| crystal | system | functional | remark | ¹¹⁵In C_Q [MHz] |
|---|---|---|---|---|
| a-InGaZnO4 (cooling rate 3 K/ps) | In atom (bonded to 5 O; to 6 O without the defect; 3.10 Å from the defect) at interstitial H (charge +1; as a hydroxyl; nearest metals Ga at 2.3 Å, Ga at 2.6 Å, In at 2.8 Å, In at 3.1 Å and In at 3.1 Å) | LAK on r2SCAN geometries | such values missed their lab check, which had only other elements; a learned potential made the glass | -216 |